r2SCAN+rVV10 on rev-vdW-DF2 geometries run on clean (001) surface of monoclinic HfO₂, ordered monolayer of the thiol C6HF5S (R-SH → RS* + H*, R = pentafluorophenyl, H* on a surface anion), 1-molecule cell, 1.9 molecules/nm² (remark: not checked against measurements; the surface may rebuild to a lower form; the reference surface relaxed to a lower form) finished: reaction energy per molecule (from the uncoated surface and the gas, negative if favourable) = -2.35 eV
rev-vdW-DF2 run on unfunctionalized MgO(100), ordered monolayer of the alcohol C18H38O (R-OH → RO* + H*, R = octadecyl, H* on a surface anion), 1-molecule cell, 3.79 molecules/nm² (remark: not checked against measurements; protons moved, so the layer isn't quite the equation's product) finished: reaction energy per molecule (from the uncoated surface and the gas, negative if favourable) = -2.12 eV, reaction energy per area (from the uncoated surface and the gas, negative if favourable) = -8.0 eV/nm²
optB88-vdW on rev-vdW-DF2 geometries run on unmodified ruthenium (0001), ordered monolayer of the sulfonic acid C6H6O3S (R-SO3H → RSO3* + ½ H2, R = phenyl), 2-molecule cell, 3.97 molecules/nm² (remark: not checked against measurements) finished: reaction energy per molecule (from the uncoated surface and the gas, negative if favourable) = -2.31 eV
optB88-vdW on rev-vdW-DF2 geometries run on unmodified silver (111), ordered monolayer of the carboxylic acid C12H24O3 (R-COOH → RCOO* + ½ H2, R = 11-hydroxyundecyl), 2-molecule cell, 5.56 molecules/nm² (remark: not checked against measurements) finished: reaction energy per molecule (from the uncoated surface and the gas, negative if favourable) = -1.81 eV
optB88-vdW on rev-vdW-DF2 geometries run on clean anatase TiO₂(101) surface, ordered monolayer of the carboxylic acid C8H8O2 (R-COOH → RCOO* + H*, R = benzyl, H* on a surface anion), 1-molecule cell, 2.58 molecules/nm² (remark: not checked against measurements) finished: reaction energy per molecule (from the uncoated surface and the gas, negative if favourable) = -2.04 eV
r2SCAN+rVV10 on rev-vdW-DF2 geometries run on unmodified nickel (111), ordered monolayer of the alcohol C8H18O (R-OH → RO* + ½ H2, R = octyl), 1-molecule cell, 4.81 molecules/nm² (remark: not checked against measurements) finished: reaction energy per molecule (from the uncoated surface and the gas, negative if favourable) = -1.54 eV, work function of the uncoated surface = 5.00 eV
rev-vdW-DF2 run on unmodified copper (110), ordered monolayer of the carboxylic acid C19H38O2 (R-COOH → RCOO* + ½ H2, R = octadecyl), 1-molecule cell, 3.72 molecules/nm² (remark: not checked against measurements; a thicker slab binds a little more weakly) finished: reaction energy per molecule (from the uncoated surface and the gas, negative if favourable) = -2.59 eV, reaction energy per area (from the uncoated surface and the gas, negative if favourable) = -9.6 eV/nm²
rev-vdW-DF2 run on bare Ir(111), ordered monolayer of the phosphonic acid C12H24F3O3P (R-PO(OH)2 → RPO3H* + ½ H2, R = 12,12,12-trifluorododecyl), 3.14 molecules per nm², 1 per cell (remark: not checked against measurements; a thicker slab probably binds a little more strongly) finished: reaction energy per molecule (from the uncoated surface and the gas, negative if favourable) = -2.25 eV, reaction energy per area (from the uncoated surface and the gas, negative if favourable) = -7.1 eV/nm²
optB88-vdW on rev-vdW-DF2 geometries run on unmodified aluminum (111), ordered monolayer of the sulfonic acid C18H38O3S (R-SO3H → RSO3* + ½ H2, R = octadecyl), 2-molecule cell, 4.15 molecules/nm² (remark: not checked against measurements; a thicker slab binds a little more weakly) finished: reaction energy per molecule (from the uncoated surface and the gas, negative if favourable) = -4.33 eV
r2SCAN+rVV10 on rev-vdW-DF2 geometries run on clean rutile SnO₂(110), ordered monolayer of the carboxylic acid C5H10O2 (R-COOH → RCOO* + H*, R = butyl, H* on a surface anion), 2-molecule cell, 3.11 molecules/nm² (remark: not checked against measurements; sensitive to the slab's thickness) finished: reaction energy per molecule (from the uncoated surface and the gas, negative if favourable) = -2.96 eV
rev-vdW-DF2 run on bare AlN(10-10), ordered monolayer of the carboxylic acid C13H23F3O2 (R-COOH → RCOO* + H*, R = 12,12,12-trifluorododecyl, H* on a surface anion), 2.59 molecules per nm², 2 per cell (remark: not checked against measurements) finished: reaction energy per molecule (from the uncoated surface and the gas, negative if favourable) = -5.40 eV, reaction energy per area (from the uncoated surface and the gas, negative if favourable) = -14.0 eV/nm²
optB88-vdW on rev-vdW-DF2 geometries run on bare Au(111), ordered monolayer of the thiol C11H24OS (R-SH → RS* + ½ H2, R = 11-hydroxyundecyl), 4.58 molecules per nm², 1 per cell (remark: not checked against measurements; without the metal adatoms that real thiolates bind; without the herringbone reconstruction) finished: reaction energy per molecule (from the uncoated surface and the gas, negative if favourable) = -1.87 eV
rev-vdW-DF2 run on hydroxylated wurtzite ZnO(0001), with 5.6 bridging OH per nm², ordered monolayer of the aminosilane C10H17NSi (O-H* + R-SiMe2(NMe2) → O-SiMe2R* + HNMe2, R = phenyl), 2-molecule cell, 2.77 molecules/nm² (remark: not checked against measurements; the polar slab has an unscreened field; includes a rearrangement of the surface) finished: reaction energy per molecule (from the uncoated surface and the gas, negative if favourable) = -1.01 eV, reaction energy per area (from the uncoated surface and the gas, negative if favourable) = -2.8 eV/nm²
rev-vdW-DF2 run on Si(111), with one OH on each top Si atom, ordered monolayer of the aminosilane C16H37NSi (O-H* + R-SiMe2(NMe2) → O-SiMe2R* + HNMe2, R = dodecyl), 2-molecule cell, 2.23 molecules/nm² (remark: not checked against measurements) finished: reaction energy per molecule (from the uncoated surface and the gas, negative if favourable) = -1.55 eV, reaction energy per area (from the uncoated surface and the gas, negative if favourable) = -3.5 eV/nm²
BEEF-vdW on rev-vdW-DF2 geometries run on unmodified rhodium (111), ordered monolayer of the phosphonic acid C10H6F17O3P (R-PO(OH)2 → RPO3H* + ½ H2, R = 1H,1H,2H,2H-perfluorodecyl), 2-molecule cell, 3.22 molecules/nm² (remark: not checked against measurements) finished: reaction energy per molecule (from the uncoated surface and the gas, negative if favourable) = -1.69 eV, work function of the uncoated surface = 5.37 eV
BEEF-vdW on rev-vdW-DF2 geometries run on bare rutile GeO2(110), ordered monolayer of the phosphonic acid C6H7O3P (R-PO(OH)2 → RPO3H* + H*, R = phenyl, H* on a surface anion), 4.2 molecules per nm², 3 per cell (remark: not checked against measurements; sensitive to the slab's thickness; not every molecule is bonded to the surface; protons moved, so the layer isn't quite the equation's product) finished: reaction energy per molecule (from the uncoated surface and the gas, negative if favourable) = -1.84 eV
optB88-vdW on rev-vdW-DF2 geometries run on unmodified titanium (0001), ordered monolayer of the amine C10H6F17N (R-NH2 → RNH2*, R = 1H,1H,2H,2H-perfluorodecyl), 1-molecule cell, 2.25 molecules/nm² (remark: not checked against measurements; r2SCAN+rVV10's magnetism here may be an artefact; without spin, though the layer may be magnetic) finished: reaction energy per molecule (from the uncoated surface and the gas, negative if favourable) = -2.25 eV
BEEF-vdW on rev-vdW-DF2 geometries run on bare hexagonal La2O3(0001), ordered monolayer of the phosphonic acid C10H6F17O3P (R-PO(OH)2 → RPO3H* + H*, R = 1H,1H,2H,2H-perfluorodecyl, H* on a surface anion), 2.99 molecules per nm², 2 per cell (remark: not checked against measurements; protons moved, so the layer isn't quite the equation's product; includes a rearrangement of the surface) finished: reaction energy per molecule (from the uncoated surface and the gas, negative if favourable) = -3.95 eV
rev-vdW-DF2 run on bare CoSi2(111), ending in a Si-Co-Si trilayer, ordered monolayer of the phosphonic acid C18H39O3P (R-PO(OH)2 → RPO3H* + ½ H2, R = octadecyl), 2-molecule cell, 4.1 molecules/nm² (remark: not checked against measurements; a proton has passed between the heads, so the equation gives their average form; includes a rearrangement of the surface) finished: reaction energy per molecule (from the uncoated surface and the gas, negative if favourable) = -3.48 eV, reaction energy per area (from the uncoated surface and the gas, negative if favourable) = -14.3 eV/nm²
BEEF-vdW on rev-vdW-DF2 geometries run on hydroxylated α-Al₂O₃(0001) surface with 15.3 bridging OH groups per nm², ordered monolayer of the aminosilane C16H34F3NSi (O-H* + R-SiMe2(NMe2) → O-SiMe2R* + HNMe2, R = 12,12,12-trifluorododecyl), 2-molecule cell, 2.56 molecules/nm² (remark: not checked against measurements) finished: reaction energy per molecule (from the uncoated surface and the gas, negative if favourable) = -0.78 eV
r2SCAN+rVV10 on rev-vdW-DF2 geometries run on bare RuO2(110), ordered monolayer of the carboxylic acid C19H38O2 (R-COOH → RCOO* + H*, R = octadecyl, H* on a surface anion), 2.55 molecules per nm², 1 per cell (remark: not checked against measurements; r2SCAN+rVV10's magnetism here may be an artefact; without spin, though the layer may be magnetic) finished: reaction energy per molecule (from the uncoated surface and the gas, negative if favourable) = -4.31 eV
optB88-vdW on rev-vdW-DF2 geometries run on 4H-SiC(0001) slab whose top Si atoms each carry one OH, ordered monolayer of the silanetriol C7H10O3Si (O-H* + R-Si(OH)3 → O-Si(OH)2R* + H2O, R = benzyl), 2-molecule cell, 4.88 molecules/nm² (remark: not checked against measurements; on the hexagonally stacked one of this polytype's two terraces; the silanes aren't cross-linked) finished: reaction energy per molecule (from the uncoated surface and the gas, negative if favourable) = -0.24 eV
r2SCAN+rVV10 on rev-vdW-DF2 geometries run on unfunctionalized TiN(100), ordered monolayer of the alcohol C4H10O (R-OH → RO* + ½ H2, R = butyl), 2-molecule cell, 3.2 molecules/nm² (remark: not checked against measurements) finished: reaction energy per molecule (from the uncoated surface and the gas, negative if favourable) = -1.82 eV, work function of the uncoated surface = 2.79 eV
optB88-vdW on rev-vdW-DF2 geometries run on unmodified platinum (111), ordered monolayer of the phosphonic acid C11H25O3P (R-PO(OH)2 → RPO3H* + ½ H2, R = undecyl), 1-molecule cell, 3.75 molecules/nm² (remark: not checked against measurements) finished: reaction energy per molecule (from the uncoated surface and the gas, negative if favourable) = -2.17 eV
BEEF-vdW on rev-vdW-DF2 geometries run on bare monoclinic ZrO2(001), ordered monolayer of the sulfonic acid C8H18O3S (R-SO3H → RSO3* + H*, R = octyl, H* on a surface anion), 3.73 molecules per nm², 1 per cell (remark: not checked against measurements; the surface may rebuild to a lower form) finished: reaction energy per molecule (from the uncoated surface and the gas, negative if favourable) = -2.55 eV
BEEF-vdW on rev-vdW-DF2 geometries run on unfunctionalized ZrN(100), ordered monolayer of the amine C4H11N (R-NH2 → RNH2*, R = butyl), 1-molecule cell, 4.77 molecules/nm² (remark: not checked against measurements) finished: reaction energy per molecule (from the uncoated surface and the gas, negative if favourable) = -0.93 eV, work function of the uncoated surface = 2.71 eV
rev-vdW-DF2 run on bare β-Mo2N(001), ordered monolayer of the carboxylic acid C13H26O2 (R-COOH → RCOO* + ½ H2, R = dodecyl), 3.69 molecules per nm², 2 per cell (remark: not checked against measurements; r2SCAN+rVV10's magnetism here may be an artefact; the uncoated surface has a lower, rebuilt form) finished: reaction energy per molecule (from the uncoated surface and the gas, negative if favourable) = -3.25 eV, reaction energy per area (from the uncoated surface and the gas, negative if favourable) = -12.0 eV/nm²
rev-vdW-DF2 run on unfunctionalized RuAl(110), ordered monolayer of the carboxylic acid C11H5F17O2 (R-COOH → RCOO* + ½ H2, R = 1H,1H,2H,2H-perfluorodecyl), 2-molecule cell, 2.28 molecules/nm² (remark: not checked against measurements; r2SCAN+rVV10's magnetism here may be an artefact) finished: reaction energy per molecule (from the uncoated surface and the gas, negative if favourable) = -1.92 eV, reaction energy per area (from the uncoated surface and the gas, negative if favourable) = -4.4 eV/nm², work function of the uncoated surface = 4.95 eV
r2SCAN+rVV10 on rev-vdW-DF2 geometries run on unmodified tungsten (110), ordered monolayer of the thiol C6HF5S (R-SH → RS* + ½ H2, R = pentafluorophenyl), 2-molecule cell, 3.54 molecules/nm² (remark: not checked against measurements; a packing with broken molecules is lower, so the layer may not last) finished: reaction energy per molecule (from the uncoated surface and the gas, negative if favourable) = -2.88 eV
optB88-vdW on rev-vdW-DF2 geometries run on unfunctionalized GaN(10-10), ordered monolayer of the phosphonic acid C12H24F3O3P (R-PO(OH)2 → RPO3H* + H*, R = 12,12,12-trifluorododecyl, H* on a surface anion), 2-molecule cell, 2.43 molecules/nm² (remark: not checked against measurements; protons moved, so the layer isn't quite the equation's product) finished: reaction energy per molecule (from the uncoated surface and the gas, negative if favourable) = -6.56 eV
rev-vdW-DF2 run on unmodified palladium (111), ordered monolayer of the carboxylic acid C7H6O2 (R-COOH → RCOO* + ½ H2, R = phenyl), 2-molecule cell, 4.36 molecules/nm² (remark: not checked against measurements; r2SCAN+rVV10's magnetism here may be an artefact) finished: reaction energy per molecule (from the uncoated surface and the gas, negative if favourable) = -0.61 eV, reaction energy per area (from the uncoated surface and the gas, negative if favourable) = -2.7 eV/nm², work function of the uncoated surface = 5.57 eV
rev-vdW-DF2 run on α-quartz SiO₂(0001) surface with a geminal silanol density of 9.7 nm⁻², ordered monolayer of the silanetriol C7H10O3Si (O-H* + R-Si(OH)3 → O-Si(OH)2R* + H2O, R = benzyl), 2-molecule cell, 3.25 molecules/nm² (remark: not checked against measurements; the silanes aren't cross-linked) finished: reaction energy per molecule (from the uncoated surface and the gas, negative if favourable) = -0.71 eV, reaction energy per area (from the uncoated surface and the gas, negative if favourable) = -2.3 eV/nm²